1T-PtSe2 (space group P-3m1), sheet, 5 layers / PBE+D3(BJ) / average nearest-neighbor distance ⟨d$_{NN}$⟩ 2.523 angstrom / z$_{max}$ − z$_{min}$ of the atomic positions 22.07 angstrom / average layer spacing d$_{avg}$ 4.867 angstrom
ordered PbS$_{0.5}$Se$_{0.5}$(110) surface (space group No. 123), t$_{film}$ = 12.0 Å / PBEsol / electron affinity 3.54 eV